Within r2SCAN+U+rVV10, RbCrSnCl6 [P312] is found to have a net magnetic moment μ of 0.00 μB per atom.
In$_2$GdNaBr$_6$ [C2, no. 5] was studied in r2SCAN+rVV10, where its net magnetic moment μ equals 0.70 μB per atom.